DFT results

Mo(CO)6 adsorbate on the clean (111) surface of copper, adsorbed as the whole molecule, 1.14 per square nanometre | vdW-DF2 (remark: the same calculation in r2SCAN+rVV10 missed its lab check; at best metastable, as a reacted form is lower in r2SCAN+rVV10) | adsorption energy (negative if bound) -0.35 eV
α-cristobalite SiO2(101) with 4.9 F per nm² and adsorbed HfCl4, adsorbed as the whole molecule, 0.61 per square nanometre | HSE06-D3//r²SCAN+rVV10 (remark: not checked against measurements) | adsorption energy (negative if bound) -0.50 eV
HBr on the hydroxylated (-111) facet of monoclinic-phase HfO2 bearing both terminal (2.3 nm⁻²) and bridging (2.3 nm⁻²) OH, adsorbed as the whole molecule, 0.76 per square nanometre | ωB97M-V//r²SCAN+rVV10 (remark: not checked against measurements; at best metastable, as a reacted form is lower in r2SCAN+rVV10) | adsorption energy (negative if bound) -0.55 eV
SiH4 adsorbate on a clean TiN(100) substrate, adsorbed as the whole molecule, 0.86 per square nanometre | vdW-DF2 (remark: the same calculation in r2SCAN+rVV10 missed its lab check) | adsorption energy (negative if bound) -0.10 eV
Ru(EtCp)2 adsorbed on hydroxylated monoclinic ZrO2(-111), with 4.5 bridging OH per nm², adsorbed as the whole molecule, 0.75 per square nanometre | RPBE-D3//r²SCAN+rVV10 (remark: not checked against measurements) | adsorption energy (negative if bound) -0.98 eV
AlH2(CH3CH(CH3)O) adsorbed on Al-terminated Al3Ti(110) | rev-vdW-DF2 (remark: this method missed its lab check) | adsorption energy (negative if bound) -2.38 eV | formation energy (against Al(s), CH4(g), H2O(g) and H2(g)) -0.18 eV
SiMe2Cl2 adsorbed on Si0.5Ge0.5(100)-(2×1), with one H on each dimer atom, adsorbed as the whole molecule, 0.82 per square nanometre | RPBE-D3//r²SCAN+rVV10 (remark: not checked against measurements; one random arrangement of the alloy) | adsorption energy (negative if bound) -0.32 eV
SiH3(NiPr2) adsorbed on Si(100)-(2×1), with one Cl on each dimer atom, coverage 0.85 per nm², intact | HSE06-D3//r²SCAN+rVV10 (remark: not checked against measurements) | adsorption energy (negative if bound) -0.47 eV
HfBr4 adsorbed on amorphous Si2N2O with 1.7 NH2, 3.4 OH and 3.4 NH per nm², coverage 0.85 per nm², intact | HSE06-D3//r²SCAN+rVV10 (remark: not checked against measurements; one small patch, and a learned potential made the glass; the surface is metastable, as it has a lower form) | adsorption energy (negative if bound) -1.91 eV
tricarbonyl(1,3-cyclohexadiene)ruthenium adsorbed on bare Ru(0001), adsorbed as the whole molecule, 0.99 per square nanometre | vdW-DF2 (remark: the same calculation in r2SCAN+rVV10 missed its lab check; at best metastable, as a reacted form is lower in r2SCAN+rVV10) | adsorption energy (negative if bound) -1.42 eV
SiI2 adsorbate on Mo(111) | RPBE//rev-vdW-DF2 (remark: the same calculation in rev-vdW-DF2 missed its lab check) | adsorption energy (negative if bound) -3.11 eV | formation energy (against HI(g), SiH4(g) and H2(g)) -3.14 eV
cyclic CH2CH2CH2CH2CH2CH2 adsorbed on the Si-terminated (10-11) surface of hexagonal MoSi2 | optB88-vdW//rev-vdW-DF2 (remark: the same calculation in rev-vdW-DF2 missed its lab check) | adsorption energy (negative if bound) -0.59 eV | formation energy (against CH4(g) and H2(g)) 3.24 eV
hexafluoroacetylacetone (enol) adsorbed on β-Si3N4(0001) with 6.0 NH2 and 6.0 NH per nm², adsorbed as the whole molecule, 0.67 per square nanometre | HSE06-D3//r²SCAN+rVV10 (remark: not checked against measurements; at best metastable, as a reacted form is lower in r2SCAN+rVV10) | adsorption energy (negative if bound) -0.62 eV
SiH3(NiPr2) adsorbate on a clean InP(110) substrate, adsorbed as the whole molecule, 0.68 per square nanometre | HSE06-D3//r²SCAN+rVV10 (remark: the same calculation in r2SCAN+rVV10 missed its lab check) | adsorption energy (negative if bound) -1.04 eV
CO2 adsorbed on Ir(111) precovered with 13.6 F per nm², 1.03 nm² cell | RPBE//rev-vdW-DF2 (remark: the same calculation in rev-vdW-DF2 missed its lab check on clean surfaces) | adsorption energy (negative if bound) 0.08 eV
NH2 adsorbed on 4H-SiC(0001) with monolayer OH termination of the top Si atoms, adsorbed as the whole molecule, 1.02 per square nanometre | ωB97M-V//r²SCAN+rVV10 (remark: not checked against measurements; an idealized termination) | adsorption energy (negative if bound) -0.27 eV
CoCp(CO)2 adsorbed on hydroxylated anatase TiO2(001), with 4.7 terminal OH per nm², coverage 0.78 per nm², intact | HSE06-D3//r²SCAN+rVV10 (remark: not checked against measurements; the real surface's reconstruction is left out) | adsorption energy (negative if bound) -0.89 eV
HfCl4 adsorbed on fluorinated wurtzite ZnO(0001), with 5.6 bridging F per nm², coverage 0.92 per nm², intact | RPBE-D3//r²SCAN+rVV10 (remark: not checked against measurements; the slab has an unscreened polarization field; a bond of the surface opens) | adsorption energy (negative if bound) -2.45 eV
iPrOH adsorbed on bare Rh(111), adsorbed as the whole molecule, 1.01 per square nanometre | r²SCAN+rVV10 (remark: this method missed its lab check) | adsorption energy (negative if bound) -1.02 eV
SiH3(OH) bound to hydroxylated α-Al2O3(0001), areal density of bridging OH 15.3/nm², adsorbed as the whole molecule, 0.73 per square nanometre | ωB97M-V//r²SCAN+rVV10 (remark: not checked against measurements) | adsorption energy (negative if bound) -0.79 eV
SiMe3(NMe2) adsorbed on a free monolayer of h-BN, adsorbed as the whole molecule, 0.74 per square nanometre | ωB97M-V//r²SCAN+rVV10 (remark: not checked against measurements) | adsorption energy (negative if bound) -0.60 eV
Cl* on clean Ni(100), adsorbate surface density 1.04 × 10¹⁸ m⁻² | r²SCAN+rVV10 (remark: this method missed its lab check) | adsorption energy (negative if bound) -4.30 eV | adsorption energy (against half a free Cl2 molecule) -2.99 eV
atomic I adsorbed on Si-terminated C49-TiSi2(021) (axes a < c < b) | optB88-vdW//rev-vdW-DF2 (remark: the same calculation in rev-vdW-DF2 missed its lab check) | adsorption energy (negative if bound) -2.77 eV | formation energy (against HI(g) and H2(g)) -1.69 eV
Si2Cl6 + bare rutile SnO2(110) system, adsorbed as the whole molecule, 0.78 per square nanometre | r²SCAN+rVV10 (remark: not checked against measurements; depends on the slab's thickness; at best metastable, as a reacted form is lower in r2SCAN+rVV10) | adsorption energy (negative if bound) -1.04 eV
IrH(PF3)4 adsorbed on Si-terminated IrSi(011) (axes b < a < c) | rev-vdW-DF2 (remark: this method missed its lab check) | adsorption energy (negative if bound) -0.95 eV | formation energy (against Ir(s), HF(g), PH3(g) and H2(g)) -8.55 eV